## Mg4Al3 (C2/m)
DFT-r2SCAN results
optical reflectivity R at 450 nm: 88 %
optical reflectivity R at 550 nm: 87 %
optical reflectivity R at 633 nm: 86 %
optical reflectivity R at 650 nm: 85 %

## triclinic RbGdP2S6 (P-1)
r2SCAN+rVV10 results
magnetization: 0.34 T

## tetragonal K2NaTcO4 (I-4)
r2SCAN+SOC results
valence-band spin splitting: 15 meV
valence-band spin-splitting coefficient α: 0.06 eV Å
energy separation of the spin-split conduction bands: 0.00 meV

## Zr5Co2Ir (I4/mcm)
DFT-r2SCAN results
g(E_F): 0.88 per eV per atom

## orthorhombic Zr6ON2 (Pnnm)
DFT-r2SCAN results
modulus of elasticity in shear: 92.9 GPa
E-modulus: 234 GPa
Poisson ratio: 0.26
mass density: 6.77 g/cm3
bulk modulus B: 164 GPa
elastic anisotropy (universal index): 0.07

## Mg6Pt2Au (P-3m1)
DFT-r2SCAN results
g(E_F): 0.32 per eV per atom

## monoclinic Na3Mn2O6 (C2)
DFT-HSE06 results
theoretical smallest valence-to-conduction band separation at the same k-point: 0.43 eV

## BaScMg4 (F-43m)
DFT-r2SCAN results
imaginary dielectric function ε_2 (interband only) at 3 eV: 14
imaginary dielectric function ε_2 (interband only) at 5 eV: 1.8

## tetragonal Hf8In (I4/mmm)
DFT-r2SCAN results
principal EFG component V_zz at the In site: -3.32 ×10²¹ V/m²
η_Q(In): 0.00
In NQCC (absolute value): 61.9 MHz
highest In NQR frequency: 10.3 MHz

## orthorhombic HoPdGe (Pmmn)
DFT-r2SCAN results
intraband plasma frequency: 3.21 eV
r.m.s. Fermi speed: 4.98 ×10⁵ m/s
bulk resistivity × electron mean free path: 25.3 ×10⁻¹⁶ Ω m²
minimum plasma energy ħω_p: 2.68 eV
max. plasma freq.: 3.83 eV
electrical resistivity times electron mean free path (ρ·λ) for transport along the best axis: 18.9 ×10⁻¹⁶ Ω m²

## rhombohedral Zr4RhCu3 (R-3m)
DFT-r2SCAN results
real permittivity ε′ at 633 nm: -5.9
optical dielectric constant (imaginary part, 633 nm): 14

## monoclinic La8FeRh2 (C2/m)
DFT-r2SCAN results
magnetic moment: 0.00 μB/atom

## rhombohedral HgHfSe2 (R-3m)
r2SCAN+rVV10 results
heat of formation: -1.11 eV per atom

## tetragonal Ta3WMo2 (P4/mmm)
DFT-r2SCAN results
g(E_F): 0.65 per eV per atom

## monoclinic LiInTeS (Cc)
DFT-HSE06 results
theoretical bandgap energy: 2.40 eV

## tetragonal ordered FeGe0.5Si0.5 (P4/mmm)
DFT-r2SCAN results
Si 3p PDOS per atom integrated over occupied states: 2.8
band center ε_3p − E_F of occupied Si states: -5.80 eV